Computed values

Calculations on inverse spinel Fe₂MgO₄ [Imma, No. 74] with DFT-PBEsol yield a unit cell dimension a of 5.867 Å, a b lattice parameter of 5.867 Å and a unit-cell edge length c of 8.598 Å.

With DFT-PBEsol, we obtain for ordered Cd₀.₅Zn₀.₅SnO₃ [R3, No. 146] a unit cell dimension a of 5.415 Å and a unit-cell edge length c of 14.42 Å.

Calculations on ordered W₀.₇₅Mo₀.₂₅Si₂ [Pmmm, No. 47] with DFT-PBE yield a unit cell dimension a of 3.231 Å, a b lattice parameter of 6.456 Å and a unit-cell edge length c of 7.876 Å.

With DFT-PBEsol, we obtain for AlGaO₃ [R3, No. 146] a unit cell dimension a of 4.911 Å and a unit-cell edge length c of 13.82 Å.

Calculations on an As atom occupying a Se lattice site (3-fold site) in GeSb₂Se₂Te₂ [R3m, No. 160] (12.5% As) with r2SCAN+rVV10 yield a unit cell dimension a of 4.096 Å, a unit-cell edge length c of 40.68 Å, an average distance from the impurity site to the 3 nearest atoms of 2.760 Å and a volume change per atom of -1.059 %.

Calculations on ordered Sn₀.₂Si₀.₈C [R3m, No. 160] with DFT-PBEsol yield a unit cell dimension a of 3.179 Å and a unit-cell edge length c of 39.20 Å.

Calculations on ordered Zn₀.₅Cd₀.₅O [P-4m2, No. 115] with DFT-PBEsol yield a unit cell dimension a of 3.364 Å and a unit-cell edge length c of 4.909 Å.

With DFT (r2SCAN), we obtain for an Al atom occupying a Ga lattice site in A15 GaNb₃ (12.5% Al) a unit cell dimension a of 5.160 Å, an average distance from the impurity site to the 12 nearest atoms of 2.886 Å and a volume change per atom of -0.023 %.